First-principles data

r²SCAN gives Hf2RuAl3 (P63/mmc) (remark: the magnetic order is undecided) a largest atomic moment of 0.13 μB, a magnetisation of 0.05 T, a size of the spin polarisation at Fermi level of 28 % and a lead of parallel spins over the best other order of 3 meV per magnetic atom.
r²SCAN+rVV10 gives Ag16Sn7MoTe16Se8 (Pm) (remark: the magnetic order is undecided) a largest atomic moment of 1.26 μB, a magnetisation of 0.00 T and a lead of parallel spins over the best other order of -1 meV per magnetic atom.
r²SCAN predicts that CoSmGe (Pnma) (remark: 4f moments left out) has a largest atomic moment of 1.46 μB, a magnetisation of 0.00 T, a size of the spin polarisation at Fermi level of 0.00 % and a lead of parallel spins over the best other order of -67 meV per magnetic atom.
r²SCAN predicts that Gd3BiTa12O36 (Cm) (remark: the magnetic order is undecided) has a largest atomic moment of 6.89 μB, a magnetisation of 0.12 T and a lead of parallel spins over the best other order of 0.0 meV per magnetic atom.